crystal; symmetry; functional; remark; surface energy per unit area [J/m2]
Hf2Zr2Os2PdPtSb4 (11-1); C2, monoclinic; r²SCAN; may be polar; 1.76
BaAg2S2 (210); Pnma, orthorhombic; r2SCAN+rVV10; -; 0.66